Simulation summary

Within HSE06, Vac_Ga in InGaZnO₄ (space group #10) (Ga and Zn ordered in rows, charge -2, spin 1/2, about Cs symmetry, nucleus: In with 6 O at 2.10 to 2.25 Å, 3.49 Å from the atom with the most spin) (remark: this charge is never the stable one; a lower, rearranged state exists; the state is in doubt) is found to have a quadrupolar coupling constant CQ of ¹¹⁵In of 193 MHz, a η of 0.32 and a Voronoi spin population of the atom of -0.001 electrons.
Within PBEsol on HSE06 geometries, a nearest-neighbor N_O–N_O pair in bixbyite In₂O₃ (space group #206) (charge +1, spin 1/2, about C2 symmetry, nucleus: In with 4 O at 2.12 to 2.16 Å and 2 N at 2.22 Å, 2.22 Å from the atom with the most spin) is found to have a quadrupolar coupling constant CQ of ¹¹⁵In of -104 MHz and a Voronoi spin population of the atom of 0.028 electrons.